Calculated properties

CSiTi₂ [No. 166] / PBEsol / electronic density of states near the Fermi level (within about 0.2 eV) 0.469 states/eV per atom / average vF 4.081 10⁵ m/s
Hf₂PTe₂, two-dimensional crystal, keeping the Ti₂Te₂P lattice / WC / work function φ 4.8 eV
Be₃ZnO₄ (beryllium zinc oxide) [No. 38] / HSE06 / theoretical Eg^dir 5.532 eV
Co₂AgCu intermetallic [No. 10] / PBEsol / smallest first-neighbour distance of copper 2.547 Å / distance from Cu to its farthest first-shell neighbor 2.628 Å
Ga4AlP5 [Cm], -1% biaxial strain in the (001) plane / PBEsol / harmonic mean of the directional hole effective masses 0.221 mₑ
IrNi₇Si₄ (iridium nickel silicide) [No. 164] / PET-OMat-S (machine-learned potential) / GH 64.99 GPa / isotropic Young's modulus in the Voigt–Reuss–Hill (VRH) scheme 177.2 GPa / C11 338.8 GPa / C12 221.5 GPa / C13 131.0 GPa / C33 320.6 GPa
HfPtSe₂Te₂ [No. 10], at a pressure of 6 GPa / PBE / theoretical electronic band gap 0.0 eV
B₂Na₄O₅ [No. 15] / PBE / smallest first-neighbour distance of oxygen 1.370 Å / distance from O to its farthest first-shell neighbor 1.450 Å
Ta2IrCo5 [Amm2] / MACE-MPA-0 (machine-learned potential) (remark: without LO-TO splitting) / top zone-centre optical mode 248 cm-1
CO₂ [No. 180], at a pressure of 3 GPa / AM05 / effective mass of electrons 1.17 mₑ
ErMn₂AlAs (erbium manganese aluminum arsenide) [No. 107] / SevenNet-0 (machine-learned potential) / mean atomic volume 17 Å^3/atom
WV3C4 [P-3m1] / GFN1-xTB (tight binding) / B0 195 GPa
ZrMoN₂ (zirconium molybdenum nitride) [No. 164], +0.5% (0001) biaxial strain / PBE / mean atomic volume 11 Å^3/atom
ScGa₂Al₃N₆ (scandium gallium aluminum nitride) [No. 156] / PBEsol / effective mass of electrons 0.98 mₑ
L11 CuNi [No. 166] / PBEsol (remark: doubtful) / electronic density of states near the Fermi level (within about 0.2 eV) 0.842 states/eV per atom / electron spin polarization in an energy window around EF -13.89 %
C₂N₂S₂Sr [No. 15], uniaxially strained by -2.4% along [010] / PET-OMat-S (machine-learned potential) / ΔE vs. the undeformed cell 1.054 meV per atom / uniaxial stress (+ tensile, − compressive) -0.626 GPa
moganite (O₂Si) [No. 15] / PBEsol / smallest separation between any silicon atom and another atom 1.629 Å
CaPb₃ intermetallic [No. 221] / PBE (remark: doubtful) / electronic density of states near the Fermi level (within about 0.2 eV) 0.383 states/eV per atom / average vF 4.858 10⁵ m/s
GeO₃S [No. 11] / PBEsol (remark: doubtful) / harmonic mean of the directional hole effective masses 1.542 mₑ
Cd₅SSe₅Zn [No. 8], uniaxially strained by +2.4% along [010] / Stillinger-Weber (force field) / ΔE vs. the undeformed cell 4.003 meV per atom / uniaxial stress (+ tensile, − compressive) 2.010 GPa
Sc₂In intermetallic [No. 194] / SCAN / electronic density of states near the Fermi level (within about 0.2 eV) 1.358 states/eV per atom
ScPb₂NbO₆ (scandium lead niobium oxide) [No. 38], -0.5% (001) biaxial strain / r²SCAN / lattice constant a 8.023 Å / b 5.812 Å / cell length c 5.969 Å / ρ 7.735 g cm⁻³ / mean nearest-neighbor separation 2.032 Å / smallest first-neighbour distance of oxygen 1.857 Å
ordered AlAs₀.₅Sb₀.₅ [No. 115], -3% [100] uniaxial strain, lateral dimensions fixed / LDA / theoretical Eg^dir 0.598 eV
LuScSi2O7 [C2], +3.6% biaxial strain in the (100) plane / PBEsol / mean atomic volume 12 Å^3/atom